First-principles data

the reaction Al(CH3)2F* → Al(CH3)2* + F* on Mo(321) / optB88-vdW//rev-vdW-DF2 (remark: the same calculation in rev-vdW-DF2 missed its lab check) / activation barrier from the adsorbed reactant: 0.17 eV / energy of the transition state relative to the gas-phase reactant: -2.14 eV
the reaction C2H2* → 2 CH* on Ru(0001) / rev-vdW-DF2 (remark: this method missed its lab check) / activation barrier from the adsorbed reactant: 0.80 eV / energy of the transition state relative to the gas-phase reactant: -2.42 eV
fragmentation of surface-bound CHNH into surface-bound CH and NH on the Si-terminated (021) plane of C49-type TiSi2 (a shortest, b longest) / rev-vdW-DF2 (remark: this method missed its lab check) / activation barrier from the adsorbed reactant: 0.64 eV
elementary step CH3CH2CH2* + * → CH3CH2CH* + H* on θ-CuAl2(001) with Al termination / RPBE//rev-vdW-DF2 / activation barrier from the adsorbed reactant: 1.66 eV
dissociation of Rh(acac)3* into Rh(acac)2* and acac* on Rh(111) with 5.1 preadsorbed H atoms per nm², 1.57 nm² cell, acac: acetylacetonate / optB88-vdW//rev-vdW-DF2 (remark: the same calculation in rev-vdW-DF2 missed its lab check on clean surfaces' barriers; DFT didn't follow the whole path) / activation barrier from the adsorbed reactant: 0.94 eV
CNH2* → CNH* + H* on the Al-terminated Al3Ti(110) surface / optB88-vdW//rev-vdW-DF2 (remark: the same calculation in rev-vdW-DF2 missed its lab check) / activation barrier from the adsorbed reactant: 1.23 eV
CHCHCHCCHCHO* → CHCHCHCCHCO* + H* on Ir(111) / RPBE//rev-vdW-DF2 / activation barrier from the adsorbed reactant: 0.14 eV
CH3N(C)CH2* dissociation into CH3NC* and CH2* on Cu(111) / rev-vdW-DF2 (remark: this method missed its lab check; a stray imaginary mode, so a lower structure may lie near) / activation barrier from the adsorbed reactant: 1.10 eV
loss of one F atom from adsorbed SiF2I to the surface, forming SiFI* and F*, on Si-terminated MoSi2(112) in the tetragonal phase / RPBE//rev-vdW-DF2 (remark: only an estimate, as no saddle converged) / activation barrier from the adsorbed reactant: 0.55 eV
COOH* → CO* + OH* on Si-terminated Mo3Si(110) / optB88-vdW//rev-vdW-DF2 (remark: the same calculation in rev-vdW-DF2 missed its lab check; the saddle is mainly another motion than the bond's breaking) / activation barrier from the adsorbed reactant: 0.54 eV
decomposition of adsorbed CH3OH to adsorbed CH2OH and adsorbed H on the nitrogen-terminated (10-11) face of ε-TaN / rev-vdW-DF2 (remark: this method missed its lab check) / activation barrier from the adsorbed reactant: 0.82 eV / energy of the transition state relative to the gas-phase reactant: -0.66 eV
reaction cyclo[C(C)CCHCHCH]* → CCHCHCHCC* on Al/Ni-terminated NiAl(110) / optB88-vdW//rev-vdW-DF2 (remark: the same calculation in rev-vdW-DF2 missed its lab check) / activation barrier from the adsorbed reactant: 0.57 eV
reaction SiH2Cl2* → SiHCl2* + H* on Ni/Si-terminated NiSi(111) precovered with 1.9 acac per nm², 1.54 nm² cell, acac: acetylacetonate / r2SCAN+rVV10//rev-vdW-DF2 (remark: the same calculation in rev-vdW-DF2 missed its lab check on clean surfaces' barriers) / activation barrier from the adsorbed reactant: 0.02 eV / reverse activation barrier from the separately adsorbed products: 1.08 eV / energy of the transition state relative to the gas-phase reactant: -0.63 eV
reaction tmeda* → CH3N(CH2)CH2CH2N(CH3)CH3* + H* on Co/Si-terminated CoSi(100), tmeda: tetramethylethylenediamine / RPBE//rev-vdW-DF2 / activation barrier from the adsorbed reactant: 0.87 eV / energy of the transition state relative to the gas-phase reactant: 0.73 eV
the reaction Al(N(CH3)2)3F* → Al(N(CH3)2)3* + F* on Al-terminated γ-TiAl(110) / RPBE//rev-vdW-DF2 / activation barrier from the adsorbed reactant: 0.54 eV
the reaction cyclo[C(CH)CCHCHCH]* → cyclo[CCCHCHCH]* + CH* on Al/Sc-terminated Al3Sc(111) / RPBE//rev-vdW-DF2 / activation barrier from the adsorbed reactant: 1.29 eV